Computed values

| compound | system | method | remark | change in adsorption energy from the clean surface (positive if weaker) [eV] |
|---|---|---|---|---|
| Ir(MeCp)(chd) adsorbed on Ir(211) precovered with 7.7 O per nm² | 1.82 nm² cell, chd: 1,3-cyclohexadiene | optB88-vdW//rev-vdW-DF2 | the same calculation in rev-vdW-DF2 missed its lab check on clean surfaces; an adsorbate's ring lies on the surface, and has nearly left its metal; an adsorbed state may be short-lived; it binds differently on the clean surface | 2.42 |
| Co(iPr-amd)2 adsorbed on Co/Si-terminated CoSi(100) precovered with 14.1 Si per nm² | 1.56 nm² cell, iPr-amd: N,N'-diisopropylacetamidinate | rev-vdW-DF2 | this method missed its lab check on clean surfaces; close to its periodic image, so may depend on the cell's size; the clean surface was searched harder than the layer; it binds differently on the clean surface | 2.09 |
| CH3CH2O adsorbed on Rh(111) precovered with 1.3 hfac per nm² | 1.57 nm² cell, hfac: hexafluoroacetylacetonate | RPBE//rev-vdW-DF2 | the same calculation in rev-vdW-DF2 missed its lab check on clean surfaces; the clean surface's cell may differ in width | -0.14 |
| Ni(acac)2 adsorbed on Ni/Si-terminated NiSi(111) precovered with 2.6 H per nm² | 1.54 nm² cell, acac: acetylacetonate | r2SCAN+rVV10//rev-vdW-DF2 | the same calculation in rev-vdW-DF2 missed its lab check on clean surfaces; it binds differently on the clean surface | 0.13 |
| RhCl3 adsorbed on Si-terminated MnP-type RhSi(011) (axes b < a < c) precovered with 15.2 H per nm² | 1.58 nm² cell | rev-vdW-DF2 | this method missed its lab check on clean surfaces; an adsorbed state may be short-lived; it may split as it lands | 1.17 |
| CH2 adsorbed on Mo(110) precovered with 1.1 PhMe per nm² | simulation cell of 1.75 nm² in the surface plane | optB88-vdW//rev-vdW-DF2 | the same calculation in rev-vdW-DF2 missed its lab check on clean surfaces; the clean surface's cell may differ in width | -0.02 |
| CH₃CH₂OH adsorbed on Ru(0001) precovered with p-cymene at 0.6 molecules per nm² | 1.59 nm² cell, cymene: p-cymene | r2SCAN+rVV10//rev-vdW-DF2 | the same calculation in rev-vdW-DF2 missed its lab check on clean surfaces; the clean surface's cell may differ in width | 0.12 |
| MoCl4 adsorbed on Si-terminated Mo3Si(110) precovered with 3.7 N(CH3)2 per nm² | 1.35 nm² cell | r2SCAN+rVV10//rev-vdW-DF2 | the same calculation in rev-vdW-DF2 missed its lab check on clean surfaces; the layer rearranges into a higher form than its reference, and a lower one may exist; it may split as it lands; the search may have missed a lower arrangement of the layer | 0.12 |
| SiH3CH3 adsorbed on Si-terminated C54-TiSi2(111) precovered with 8.8 Br per nm² | 1.36 nm² cell | r2SCAN+rVV10//rev-vdW-DF2 | the same calculation in rev-vdW-DF2 missed its lab check on clean surfaces; the surface itself rearranges; an adsorbed state may be short-lived; the layer has a lower arrangement that the search missed; the search may have missed a lower arrangement of the layer; may include a further rebuilding of the surface; the layer is metastable; it binds differently on the clean surface | 0.18 |
| Co(iPr-amd)2 adsorbed on Si-terminated CoSi2(111) precovered with 4.0 I per nm² | 1.49 nm² cell, iPr-amd: N,N'-diisopropylacetamidinate | optB88-vdW//rev-vdW-DF2 | the same calculation in rev-vdW-DF2 missed its lab check on clean surfaces; the clean surface was searched harder than the layer; it binds differently on the clean surface | 0.89 |
| H_ad on the Al-terminated RuAl(100) slab already carrying 22.3 O adatoms per nm² | simulation cell of 1.07 nm² in the surface plane | rev-vdW-DF2 | this method missed its lab check on clean surfaces; the surface itself rearranges; may include a further rebuilding of the surface; the clean surface was searched harder than the layer | 0.17 |
| AlH(CH₃) on Al-terminated theta-phase CuAl₂(001) with a preadsorbed iodine density of 6.8 × 10¹⁴ atoms/cm² | simulation cell of 1.46 nm² in the surface plane | r2SCAN+rVV10//rev-vdW-DF2 | the same calculation in rev-vdW-DF2 missed its lab check on clean surfaces; the surface itself rearranges; it binds differently on the clean surface | -0.34 |
| adsorbed ScI₃ on Al₃Sc(111) (mixed Al/Sc termination, C₂H₅ precoverage 5.2 nm⁻²) | simulation cell of 1.16 nm² in the surface plane | RPBE//rev-vdW-DF2 | the same calculation in rev-vdW-DF2 missed its lab check on clean surfaces; it binds differently on the clean surface | 1.98 |
| Mo(N(CH3)2)4 adsorbed on Si-terminated tetragonal MoSi2(112) precovered with 4.8 I per nm² | simulation cell of 1.65 nm² in the surface plane | rev-vdW-DF2 | this method missed its lab check on clean surfaces; includes a transfer of charge that depends on the cell, and is probably overstated; an adsorbed state may be short-lived; it binds differently on the clean surface | 1.56 |
| Al(C2H5)3 adsorbed on Al-terminated γ-TiAl(110) precovered with 8.8 CH3 per nm² | 1.37 nm² cell | RPBE//rev-vdW-DF2 | the same calculation in rev-vdW-DF2 missed its lab check on clean surfaces; the surface itself rearranges; an adsorbed state may be short-lived; it may split as it lands; the layer has a lower arrangement that the search missed; the search may have missed a lower arrangement of the layer; may include a further rebuilding of the surface; the layer is metastable; it binds differently on the clean surface | 0.79 |